r2SCAN run on Sr7P2N8 in Cmce finished: net magnetic moment μ = 0.00 μB/atom
PBE0 run on ScAl(OH)6 in R-3 finished: net magnetic moment μ = 0.00 μB/atom